Relaxed structures from a DFT study of interstitial C near the interface of amorphous Al2O3 on amorphous InGaZn4O7

They can include metastable forms and reference structures, such as a clean host or a free molecule. Learned potentials proposed many of the starting structures, and made any amorphous part.

A periodic cell (Al52CGa11In11O155Zn44, charge -1, net moment 1 μB), relaxed in r2SCAN:
274
Lattice="11 0 0 0 11 0 0 0 25.5228" pbc="T T T"
Al 3.62 1.353 0.024
Zn 3.398 4.401 0.135
Zn 0.556 1.36 0.225
O 8.521 7.743 0.151
O 5.381 4.103 0.293
Al 10.673 4.598 0.371
Zn 2.179 7.031 0.444
Zn 10.47 7.901 0.442
Zn 5.064 8.609 0.397
Ga 6.639 0.494 0.515
O 6.971 9.716 0.575
In 7.514 5.821 0.688
O 3.184 8.861 0.797
Zn 8.614 2.279 1.465
O 2.913 5.64 1.497
O 5.977 7.212 1.469
O 3.938 1.878 1.681
O 10.436 1.564 1.845
O 7.737 3.976 2.04
O 6.836 1.392 2.101
O 0.835 7.628 2.087
In 7.725 8.457 2.132
O 10.83 4.48 2.151
In 5.657 3.224 2.309
Zn 4.431 6.513 2.413
O 8.657 6.595 2.548
Zn 1.298 5.723 2.649
Zn 2.344 8.914 2.662
Zn 10.724 10.899 2.817
O 9.523 9.371 2.96
O 1.672 10.698 3.02
Ga 3.045 0.969 3.051
Zn 0.328 2.782 3.192
O 4.829 4.888 3.375
Zn 10.471 7.702 3.549
In 8.92 4.817 3.636
O 3.775 7.924 3.636
O 6.943 9.602 3.663
Zn 6.324 0.633 3.843
O 2.161 2.449 3.801
O 4.409 10.991 3.8
O 5.488 2.502 4.403
Zn 5.236 8.993 4.444
O 1.914 5.484 4.494
Ga 8.648 10.027 4.619
O 10.173 3.361 4.713
In 3.385 3.864 4.735
O 10.288 0.17 4.801
O 0.93 8.399 4.841
Zn 5.721 5.78 4.863
O 9.932 6.331 5.033
Zn 2.599 7.305 5.101
O 7.55 5.028 5.275
Zn 1.025 10.344 5.263
O 7.672 0.457 5.356
O 6.362 7.416 5.573
Zn 4.336 0.611 5.664
In 0.337 4.824 5.793
O 8.924 8.671 5.841
Zn 9.448 1.607 5.898
Ga 8.138 6.877 5.914
O 4.661 4.671 6.129
O 2.487 0.292 6.154
In 6.47 3.263 6.184
O 5.03 9.794 6.217
In 10.774 7.979 6.61
O 1.87 3.598 6.661
O 3.297 7.73 6.841
Zn 6.646 10.813 6.906
Zn 1.546 1.671 7.013
O 5.432 1.483 7.056
O 8.225 2.489 7.143
Zn 5.388 8.165 7.242
Zn 2.928 9.64 7.346
O 0.595 6.199 7.448
O 0.836 9.549 7.415
O 10.738 1.498 7.589
O 8.737 6.874 7.74
Zn 4.706 5.128 8.006
O 6.274 4.044 8.234
Zn 2.375 6.81 8.231
O 6.766 9.615 8.415
Zn 9.732 2.89 8.523
Ga 2.009 3.846 8.525
O 5.619 6.771 8.545
Zn 4.261 1.198 8.571
Zn 0.088 10.852 8.622
Zn 7.018 2.338 8.773
Zn 7.329 5.632 8.84
O 2.597 2.132 8.911
Zn 10.27 5.733 8.938
O 3.884 10.314 8.927
In 8.363 8.509 9.133
O 3.141 5.132 9.156
O 0.428 4.013 9.418
O 8.821 4.481 9.351
O 9.552 10.135 9.677
O 5.717 1.393 9.934
O 2.396 7.724 9.871
O 8.593 2.042 10.06
Zn 5.716 10.232 10.063
O 10.462 7.141 10.262
O 1.186 10.969 10.255
O 7.552 7.088 10.431
Zn 5.548 7.287 10.399
In 2.867 9.614 10.674
Ga 8.592 0.369 10.799
In 2.164 1.701 10.98
Ga 8.45 3.679 11.091
Ga 1.106 7.256 11.06
Zn 3.491 5.11 11.211
O 6.63 3.899 11.349
O 4.787 8.848 11.252
O 7.209 10.351 11.327
Ga 5.44 2.471 11.382
Zn 0.432 4.401 11.366
Zn 10.807 9.97 11.392
O 3.742 3.191 11.568
Zn 9.006 6.941 11.725
O 3.497 0.314 11.815
O 9.63 4.931 11.844
O 4.961 6.136 11.943
O 1.212 8.807 12.047
O 1.726 5.763 12.057
O 9.796 0.41 12.179
O 0.742 2.663 12.167
O 9.419 8.634 12.655
Zn 6.493 5.301 12.758
O 8.472 2.632 12.874
Zn 4.749 7.839 12.969
Zn 7.76 9.569 12.998
O 5.655 1.609 13.122
Ga 10.197 1.971 13.117
Al 4.138 0.526 13.412
O 8.018 6.216 13.606
Zn 0.034 8.566 13.685
Zn 9.681 5.266 13.788
O 3.027 7.515 13.87
Zn 4.314 3.26 13.992
Al 2.021 6.055 14.01
Ga 7.127 2.412 14.098
Zn 1.583 2.672 14.139
O 6.356 8.306 14.092
O 2.727 4.409 14.224
O 0.24 6.65 14.233
O 3.209 1.65 14.296
O 6.197 4.059 14.316
O 4.247 9.971 14.321
O 0.212 1.238 14.414
O 10.53 3.717 14.404
O 7.227 10.622 14.586
O 1.26 9.612 14.827
Al 2.879 8.908 14.925
Al 7.584 7.295 14.959
Al 5.808 9.741 15.234
Al 0.389 10.984 15.543
O 7.812 1.874 15.75
O 9.062 7.793 15.826
O 9.733 10.4 15.934
Al 8.149 0.165 15.953
Al 5.907 4.751 16.035
O 4.36 5.667 15.984
O 1.851 5.992 15.993
O 4.603 3.224 16.128
Al 10.762 3.747 16.12
Al 2.983 4.398 16.127
Al 0.21 6.682 16.056
O 6.832 6.352 16.223
O 1.498 3.233 16.258
O 5.334 0.141 16.539
O 10.125 5.396 16.616
O 3.211 8.403 16.57
O 6.397 8.882 16.68
Al 9.748 8.94 16.937
O 7.407 4.13 16.97
O 0.919 0.512 17.055
Al 4.841 1.766 17.083
O 0.352 8.174 17.052
O 9.854 2.83 17.253
Al 3.512 6.459 17.374
Al 1.622 1.978 17.531
Al 7.963 2.499 17.519
Al 8.55 5.345 17.545
O 7.75 -0.001 17.699
Al 6.421 7.432 17.775
Al 1.949 8.637 17.81
O 3.295 1.527 17.934
O 3.085 4.686 17.917
Al 6.091 10.23 17.956
O 6.169 2.315 18.19
O 5.032 6.51 18.407
O 7.778 6.577 18.576
O 2.438 7.172 18.597
O 9.469 9.374 18.636
O 2.253 10.018 18.819
O 1.095 2.911 18.932
O 5.944 8.797 19.039
O 8.771 1.859 19.104
Al 10.187 3.027 19.11
O 9.153 4.531 19.104
Al 8.945 0.091 19.229
Al 3.344 0.335 19.245
O 5.105 0.129 19.308
Al 2.526 4.164 19.48
Al 5.759 3.058 19.718
O 1.133 5.276 20.038
Al 10.03 8.422 19.996
O 3.969 3.081 20.114
O 6.457 4.661 20.071
Al 5.187 5.902 20.057
O 0.75 8.382 20.087
O 10.698 0.212 20.195
Al 8.178 5.593 20.162
Al 2.03 6.941 20.304
O 9.39 6.91 20.449
Al 1.196 10.114 20.393
Al 5.006 8.624 20.53
O 7.729 10.689 20.505
O 3.553 5.565 20.599
O 2.45 0.402 20.778
Al 6.11 0.296 20.85
O 3.285 8.329 20.944
O 10.518 2.983 20.95
O 5.839 7.147 21.149
O 5.943 2.032 21.157
Al 0.57 4.326 21.378
Al 10.73 1.355 21.645
O 9.562 9.096 21.579
O 5.236 9.964 21.63
Al 4.295 2.624 21.865
O 2.165 3.753 22.016
O 8.332 5.599 22.075
O 1.828 6.658 22.117
Al 9.029 7.332 22.153
Al 8.358 10.257 22.171
O 0.956 10.037 22.337
O 9.26 0.851 22.433
Al 3.246 5.346 22.477
Al 2.35 0.313 22.572
Al 2.956 8.079 22.728
O 3.962 1.143 22.768
O 4.633 4.131 22.791
O 1.054 1.598 22.92
O 10.873 4.874 22.919
O 7.597 8.052 22.891
O 6.872 0.075 22.995
Al 5.949 7.26 23.044
O 4.194 6.836 23.107
O 8.382 3.175 23.189
O 10.417 7.47 23.288
Al 9.153 4.766 23.354
Al 10.639 9.293 23.392
Al 5.07 10.523 23.384
O 3.251 9.842 23.48
Al 8.012 1.335 23.588
C 7.112 3.038 23.551
Al 1.638 3.262 23.749
Al 0.855 6.373 23.663
O 8.99 9.872 23.894
Al 5.801 4.388 24.107
O 2.268 5.093 24.071
O 5.718 8.834 24.105
O 6.486 5.989 24.226
O 1.948 7.86 24.226
Al 7.667 8.886 24.549
O 3.024 2.753 24.744
Al 2.122 9.576 25.014
O 5.055 0.418 25.066
O 0.389 3.19 25.093
O 9.073 4.816 25.126
O 0.306 9.522 25.094
O 8.152 1.321 25.334
O 0.343 6.155 25.427
O 2.167 0.338 25.466

A periodic cell (Al52CGa11In11O155Zn44, charge +2), relaxed in r2SCAN:
274
Lattice="11 0 0 0 11 0 0 0 25.5228" pbc="T T T"
O 5.454 3.782 0.143
O 8.616 7.699 0.209
Zn 0.593 1.239 0.399
Al 10.762 4.522 0.418
Zn 5.122 8.577 0.441
Ga 6.645 0.453 0.547
Zn 2.25 7.014 0.492
Zn 10.554 7.849 0.553
O 7.013 9.679 0.596
In 7.652 5.78 0.716
O 3.243 8.85 0.802
O 3.001 5.539 1.405
Zn 8.594 2.284 1.524
O 6.041 7.143 1.46
O 3.803 1.976 1.565
O 10.395 1.542 1.911
O 6.786 1.364 2.13
O 7.736 3.976 2.091
O 0.912 7.574 2.122
O 10.868 4.459 2.2
In 7.756 8.414 2.166
In 5.65 3.202 2.28
Zn 4.451 6.49 2.39
Zn 1.399 5.653 2.625
O 8.725 6.567 2.579
Zn 2.386 8.95 2.678
O 1.668 10.742 2.726
Zn 10.742 10.857 2.879
Ga 3.014 0.997 2.97
O 9.54 9.337 2.975
Zn 0.323 2.755 3.232
O 4.845 4.871 3.344
Zn 10.51 7.679 3.581
O 3.786 7.9 3.614
O 6.931 9.587 3.643
In 8.942 4.803 3.686
O 4.344 0.015 3.753
O 2.156 2.431 3.82
Zn 6.265 0.62 3.872
O 5.446 2.517 4.379
Zn 5.271 8.919 4.448
O 1.965 5.465 4.483
Ga 8.616 10.014 4.611
In 3.421 3.822 4.719
O 10.264 0.156 4.822
O 10.184 3.349 4.754
Zn 5.723 5.747 4.848
O 0.92 8.397 4.873
O 9.97 6.289 5.059
Zn 2.6 7.316 5.095
O 7.65 0.452 5.338
O 7.554 5.024 5.296
Zn 0.881 10.292 5.477
Zn 4.251 0.521 5.65
O 6.332 7.391 5.564
In 0.387 4.814 5.776
O 8.911 8.625 5.777
Zn 9.418 1.594 5.92
Ga 8.103 6.865 5.923
O 4.652 4.666 6.12
O 2.422 0.233 6.202
In 6.429 3.235 6.197
O 5.058 9.78 6.174
In 10.717 7.896 6.636
O 1.867 3.587 6.661
O 3.265 7.755 6.845
Zn 6.62 10.836 6.908
O 5.357 1.468 6.995
Zn 1.554 1.669 7.054
O 8.181 2.457 7.154
Zn 5.36 8.189 7.252
O 0.723 9.513 7.441
Zn 2.844 9.613 7.429
O 0.601 6.148 7.454
O 10.721 1.505 7.578
O 8.766 6.915 7.727
Zn 4.691 5.135 7.998
O 6.25 4.046 8.227
Zn 2.368 6.81 8.236
O 6.753 9.631 8.415
Zn 9.718 2.88 8.537
Ga 1.991 3.864 8.525
O 5.606 6.78 8.529
Zn 4.254 1.205 8.559
Zn 0.037 10.872 8.64
Zn 7.018 2.37 8.807
O 2.589 2.149 8.891
Zn 7.3 5.639 8.858
O 3.864 10.326 8.928
Zn 10.253 5.732 8.964
O 3.125 5.151 9.146
In 8.353 8.531 9.144
O 8.797 4.484 9.317
O 0.407 4.015 9.412
O 9.51 10.172 9.696
O 2.344 7.786 9.838
O 5.702 1.407 9.923
O 8.587 2.066 10.082
Zn 5.71 10.25 10.072
O 10.418 7.203 10.22
O 1.176 10.996 10.235
O 7.524 7.1 10.411
Zn 5.519 7.309 10.384
In 2.857 9.643 10.697
Ga 8.563 0.399 10.837
In 2.16 1.721 10.961
Ga 1.058 7.319 11.031
Ga 8.436 3.71 11.09
Zn 3.471 5.127 11.212
O 4.771 8.87 11.245
O 6.614 3.918 11.333
Ga 5.426 2.484 11.376
Zn 0.41 4.428 11.365
Zn 10.793 10.024 11.383
O 7.17 10.4 11.367
O 3.729 3.208 11.538
Zn 8.976 7.009 11.714
O 3.473 0.343 11.841
O 9.605 4.992 11.794
O 4.931 6.167 11.931
O 1.692 5.821 12.014
O 1.187 8.854 12.045
O 0.742 2.688 12.138
O 9.787 0.446 12.2
O 9.387 8.691 12.646
Zn 6.469 5.332 12.729
O 8.477 2.689 12.89
Zn 4.723 7.866 12.967
Zn 7.725 9.607 13.03
O 5.65 1.642 13.131
Ga 10.2 2.01 13.113
Al 4.109 0.583 13.438
O 7.977 6.274 13.582
Zn 9.648 5.348 13.732
Zn 0.003 8.685 13.685
Al 1.99 6.138 13.926
O 2.993 7.603 13.858
Zn 4.333 3.313 13.975
Ga 7.125 2.447 14.1
Zn 1.594 2.765 14.074
O 6.287 8.346 14.116
O 2.787 4.527 14.152
O 0.205 6.749 14.166
O 3.204 1.744 14.303
O 10.593 3.835 14.293
O 6.201 4.103 14.305
O 0.206 1.335 14.446
O 4.194 10.048 14.38
O 7.217 10.607 14.657
Al 7.538 7.347 14.933
Al 2.841 8.962 14.95
O 1.222 9.684 14.902
Al 5.75 9.79 15.268
Al 0.402 0.109 15.606
O 7.81 1.885 15.759
O 8.943 7.985 15.791
O 1.822 6.066 15.915
Al 8.12 0.179 16.015
Al 10.78 3.885 16.005
Al 3.01 4.556 16.028
Al 5.907 4.802 16.017
O 4.406 5.804 15.968
Al 0.189 6.739 15.968
O 9.765 10.536 16.078
O 4.625 3.327 16.159
O 1.525 3.406 16.169
O 6.923 6.379 16.268
O 10.052 5.505 16.499
O 5.316 0.247 16.591
O 3.142 8.404 16.613
O 6.122 8.885 16.738
O 7.37 4.155 16.947
O 0.265 8.153 17.048
Al 9.709 8.998 16.951
O 1.023 0.711 17.069
Al 4.876 1.882 17.146
O 9.904 2.975 17.14
Al 8.031 2.586 17.442
Al 8.47 5.445 17.437
Al 3.565 6.599 17.361
Al 1.679 2.217 17.451
O 7.702 10.904 17.75
O 3.114 4.806 17.831
Al 6.453 7.51 17.842
Al 1.828 8.566 17.794
O 3.294 1.716 18.006
Al 6 10.24 18.003
O 6.226 2.319 18.277
O 5.016 6.649 18.472
O 7.793 6.613 18.592
O 2.365 7.142 18.646
O 9.505 9.402 18.683
O 1.114 3.17 18.847
O 1.93 9.98 18.774
O 8.945 1.821 18.872
Al 3.044 0.284 19.01
Al 10.213 3.115 18.994
O 9.132 4.552 19.018
Al 9.034 0.109 19.141
O 6.181 8.85 19.16
Al 2.282 4.553 19.283
O 4.726 10.886 19.252
Al 6.072 3.029 19.877
O 6.507 4.708 20.086
O 1.006 5.423 20.149
Al 8.213 5.589 20.133
Al 5.198 5.892 20.058
Al 9.932 8.46 20.085
O 0.659 8.375 20.246
O 10.672 0.228 20.274
Al 1.93 7.086 20.379
O 3.602 5.295 20.523
O 9.333 6.936 20.497
Al 1.108 10.102 20.453
Al 5.12 8.626 20.557
O 7.865 10.997 20.629
O 4.62 2.399 20.668
O 2.482 0.299 20.753
C 6.934 0.959 20.779
O 7.357 2.144 20.834
O 10.545 2.982 20.848
Al 4.962 0.543 20.931
O 3.341 8.264 20.953
O 5.856 7.097 21.202
Al 0.587 4.272 21.399
O 9.445 9.161 21.637
Al 10.713 1.41 21.651
O 5.28 9.931 21.699
O 2.275 3.679 21.981
O 8.497 5.436 22.066
O 1.923 6.588 22.149
Al 9.062 7.204 22.228
Al 3.865 2.725 22.304
O 0.944 10.007 22.388
Al 8.43 10.434 22.357
Al 3.341 5.343 22.48
Al 2.33 0.208 22.599
O 4.099 0.964 22.596
O 9.295 1.077 22.637
O 1.098 1.601 22.834
O 4.787 4.146 22.835
Al 3.052 8.04 22.768
O 10.917 4.532 23.036
O 7.676 7.859 23.049
Al 6.024 7.145 23.109
O 6.929 0.216 23.175
O 4.263 6.782 23.155
O 10.518 7.405 23.24
Al 9.018 4.457 23.395
Al 5.186 10.421 23.45
O 7.575 3.294 23.471
Al 10.669 9.22 23.454
O 3.29 9.783 23.488
Al 7.968 1.588 23.689
Al 0.929 6.332 23.72
Al 1.532 3.259 23.755
O 2.311 5.016 24.049
O 9.04 9.844 23.965
Al 6.087 4.184 24.05
O 5.788 8.773 24.133
O 2.014 7.8 24.25
O 3.182 2.637 24.292
O 6.601 5.83 24.269
Al 7.743 8.813 24.61
Al 2.169 9.537 25.027
O 5.056 0.382 25.075
O 0.36 9.444 25.139
O 9.159 4.629 25.166
O 2.181 0.347 25.296
O 0.594 3.098 25.275
Al 3.628 1.369 25.444
O 8.084 1.404 25.394
O 0.391 6.093 25.448
Zn 3.56 4.35 25.493

A periodic cell (Al52CGa11In11O155Zn44, charge +2), relaxed in r2SCAN:
274
Lattice="11 0 0 0 11 0 0 0 25.5228" pbc="T T T"
Al 3.634 1.346 0.031
O 8.522 7.693 0.135
Zn 3.29 4.354 0.243
O 5.34 4.053 0.343
Zn 0.654 1.377 0.362
Al 10.687 4.554 0.381
Zn 4.998 8.515 0.353
Zn 2.137 7.052 0.494
Zn 10.471 7.893 0.485
O 7.111 9.796 0.549
Ga 6.585 0.525 0.601
In 7.554 5.781 0.697
O 3.173 8.856 0.813
O 5.966 7.187 1.414
O 2.877 5.649 1.53
Zn 8.616 2.294 1.579
O 3.944 1.873 1.69
O 10.419 1.564 1.877
O 7.725 3.987 2.065
O 0.805 7.626 2.1
In 7.704 8.45 2.117
O 6.843 1.401 2.168
O 10.806 4.47 2.159
In 5.645 3.23 2.371
Zn 4.423 6.525 2.43
O 8.618 6.577 2.524
Zn 1.256 5.731 2.684
Zn 2.335 8.94 2.693
O 9.504 9.371 2.923
O 1.665 10.734 2.879
Zn 10.736 10.875 2.853
Ga 3.031 0.976 3.062
Zn 0.314 2.781 3.235
O 4.804 4.904 3.389
Zn 10.456 7.744 3.609
O 3.752 7.928 3.638
O 6.904 9.601 3.623
In 8.905 4.841 3.673
O 4.369 0.002 3.835
O 2.155 2.467 3.795
Zn 6.264 0.641 3.907
O 5.476 2.528 4.414
O 1.904 5.487 4.503
Zn 5.237 8.962 4.466
Ga 8.598 10.027 4.58
O 10.158 3.368 4.728
O 10.248 0.166 4.795
In 3.361 3.866 4.763
Zn 5.686 5.773 4.897
O 0.894 8.398 4.878
O 9.942 6.291 5.016
Zn 2.572 7.326 5.116
O 7.529 5.046 5.297
O 7.643 0.439 5.358
Zn 0.889 10.307 5.435
O 6.319 7.417 5.577
Zn 4.266 0.535 5.721
O 8.923 8.618 5.707
In 0.334 4.819 5.794
Zn 9.412 1.578 5.927
Ga 8.087 6.887 5.925
O 4.631 4.664 6.15
O 2.419 0.247 6.188
In 6.437 3.253 6.215
O 5.046 9.78 6.216
O 1.844 3.588 6.651
In 10.695 7.92 6.661
O 3.262 7.747 6.852
Zn 6.629 10.82 6.931
O 5.387 1.472 7.035
Zn 1.546 1.661 7.064
O 8.196 2.475 7.146
Zn 5.367 8.19 7.283
O 0.581 6.155 7.448
O 0.734 9.529 7.423
Zn 2.844 9.611 7.421
O 10.715 1.492 7.575
O 8.786 6.957 7.716
Zn 4.694 5.123 8.032
O 6.255 4.038 8.241
Zn 2.36 6.796 8.233
O 6.757 9.601 8.417
Zn 9.727 2.877 8.538
Ga 1.994 3.851 8.524
O 5.619 6.766 8.539
Zn 4.258 1.196 8.588
Zn 0.056 10.867 8.649
Zn 7.022 2.352 8.804
O 2.584 2.133 8.883
Zn 7.304 5.626 8.885
O 3.862 10.314 8.926
Zn 10.259 5.725 8.975
O 3.116 5.14 9.148
In 8.351 8.53 9.205
O 8.806 4.48 9.322
O 0.408 3.999 9.404
O 9.541 10.157 9.691
O 2.35 7.762 9.837
O 5.719 1.386 9.932
O 8.595 2.049 10.065
Zn 5.705 10.233 10.073
O 10.436 7.173 10.24
O 1.182 10.98 10.248
O 7.539 7.063 10.429
Zn 5.53 7.285 10.397
In 2.86 9.619 10.697
Ga 8.584 0.384 10.823
In 2.164 1.704 10.972
Ga 1.081 7.282 11.045
Ga 8.448 3.683 11.096
Zn 3.477 5.111 11.228
O 4.779 8.848 11.243
O 6.624 3.91 11.321
O 7.222 10.314 11.303
Ga 5.432 2.481 11.373
Zn 0.437 4.4 11.365
Zn 10.807 10 11.415
O 3.729 3.19 11.518
Zn 8.998 6.945 11.736
O 3.5 0.325 11.81
O 9.634 4.944 11.812
O 4.951 6.138 11.933
O 1.712 5.783 12.027
O 1.209 8.822 12.045
O 9.786 0.425 12.201
O 0.748 2.668 12.153
O 9.423 8.641 12.642
Zn 6.487 5.306 12.742
O 8.472 2.648 12.856
Zn 4.752 7.838 12.967
Zn 7.765 9.567 12.995
O 5.66 1.622 13.105
Ga 10.203 1.994 13.126
Al 4.143 0.537 13.407
O 8.022 6.221 13.581
Zn 0.03 8.581 13.686
Zn 9.688 5.276 13.764
O 3.024 7.53 13.848
Zn 4.331 3.27 14.008
Al 2.017 6.075 13.981
Ga 7.129 2.427 14.08
Zn 1.606 2.682 14.115
O 6.357 8.3 14.087
O 2.744 4.434 14.195
O 0.233 6.658 14.206
O 3.23 1.667 14.303
O 6.205 4.073 14.305
O 4.247 9.978 14.306
O 0.238 1.25 14.404
O 10.526 3.714 14.363
O 7.229 10.619 14.571
O 1.259 9.612 14.84
Al 7.6 7.297 14.937
Al 2.881 8.915 14.911
Al 5.806 9.741 15.209
Al 0.397 -0.001 15.538
O 7.813 1.884 15.732
O 9.066 7.818 15.809
Al 8.157 0.177 15.921
O 9.741 10.417 15.932
Al 5.913 4.759 16.024
O 4.389 5.712 15.967
O 1.853 6.019 15.963
Al 0.205 6.691 16.028
O 4.616 3.256 16.133
Al 10.759 3.758 16.078
Al 2.988 4.449 16.093
O 1.502 3.271 16.23
O 6.905 6.339 16.232
O 5.34 0.158 16.517
O 10.108 5.403 16.56
O 3.221 8.407 16.562
O 6.358 8.877 16.669
Al 9.756 8.953 16.926
O 7.386 4.121 16.983
O 0.909 0.53 17.06
Al 4.845 1.782 17.064
O 0.346 8.166 17.06
O 9.866 2.836 17.22
Al 3.539 6.51 17.354
Al 1.618 2.006 17.484
Al 7.968 2.505 17.496
Al 8.521 5.379 17.471
O 7.754 0.003 17.674
Al 6.45 7.452 17.771
Al 1.945 8.636 17.78
O 3.285 1.543 17.901
O 3.104 4.741 17.877
Al 6.088 10.227 17.911
O 6.169 2.295 18.213
O 5.051 6.561 18.412
O 7.794 6.588 18.566
O 2.455 7.198 18.605
O 9.484 9.396 18.639
O 2.208 10.009 18.815
O 1.11 2.939 18.906
O 8.797 1.88 19.078
Al 10.2 3.054 19.063
O 9.187 4.559 19.062
O 6.036 8.831 19.066
Al 8.963 0.12 19.152
Al 3.291 0.338 19.19
O 5.043 0.096 19.259
Al 2.534 4.178 19.396
Al 5.748 3.101 19.706
Al 10.042 8.456 20.006
O 3.954 3.115 20.054
O 6.481 4.685 20.083
O 1.189 5.269 20.06
Al 8.209 5.605 20.102
Al 5.223 5.944 20.052
O 10.698 0.186 20.219
O 0.756 8.367 20.164
Al 2.075 6.95 20.31
O 9.353 6.962 20.45
Al 1.216 10.101 20.396
Al 5.084 8.666 20.55
O 7.721 10.818 20.458
O 3.602 5.599 20.613
Al 6.053 0.363 20.705
O 2.463 0.408 20.773
O 10.542 2.961 20.935
O 3.364 8.361 20.98
O 5.886 2.055 21.16
O 5.896 7.168 21.175
Al 0.656 4.25 21.348
Al 10.798 1.343 21.63
O 9.537 9.129 21.631
O 5.381 10.024 21.651
Al 4.142 2.643 21.81
O 2.267 3.682 22.014
Al 8.335 10.352 22.03
O 8.426 5.543 22.07
O 1.89 6.655 22.129
Al 9.045 7.32 22.15
O 0.995 10.029 22.353
O 9.371 0.856 22.54
Al 3.281 5.351 22.46
Al 2.385 0.296 22.578
Al 3.025 8.068 22.749
O 3.976 1.15 22.772
O 8.099 3.082 22.804
O 4.654 4.106 22.765
O 1.095 1.6 22.914
O 10.984 4.781 22.919
Al 6.002 7.199 23.046
O 7.651 7.989 22.969
O 7.015 0.066 23.182
O 4.252 6.798 23.155
C 7.082 3.1 23.306
Al 9.292 4.804 23.339
O 10.453 7.43 23.257
Al 10.701 9.248 23.369
Al 5.134 10.552 23.395
O 3.312 9.828 23.491
Al 0.925 6.359 23.672
Al 1.667 3.244 23.757
Al 8.511 0.6 24.035
O 9.049 9.904 24.013
O 2.302 5.071 24.067
O 5.758 8.792 24.134
Al 5.593 4.382 24.192
O 6.554 5.82 24.175
O 1.99 7.84 24.238
Al 7.651 8.851 24.572
O 3.071 2.758 24.749
Al 2.143 9.569 25.012
O 5.072 0.425 25.079
O 0.456 3.16 25.14
O 9.078 4.645 25.062
O 0.327 9.482 25.082
O 2.186 0.336 25.435
O 8.04 1.54 25.363
O 0.314 6.123 25.407
